According to r2SCAN+rVV10, Cd2Sn2Sb3As [C2] has a band centre from the Fermi level (filled shells, Sb 5s) of -9.39 eV, an electrons per atom (filled shells, Sb 5p) of 3.8, a band centre from the Fermi level (filled shells, Sb 5p) of -2.50 eV, an electrons per atom (filled shells, As 4s) of 1.7, a band centre from the Fermi level (filled shells, As 4s) of -11.15 eV and an electrons per atom (filled shells, As 4p) of 4.0.
According to r²SCAN, Am$_{6}$O$_{12}$Pu [R-3, #148] has a magnetic moment of 2.0 μB/atom.
At the r²SCAN level, FeNi$_{2}$Pt$_{3}$ [Cmmm, #65] shows a resistivity times mean free path along worst axis of 13.0 ×10⁻¹⁶ Ω m² and a spin polarisation of current of 58 %.
At the r²SCAN level, ClF$_{2}$N$_{3}$Sr$_{6}$ [P-3m1, #164] shows an electron mass (in the ab plane) of 0.39 m_e and an electron mass (along c) of 0.62 m_e.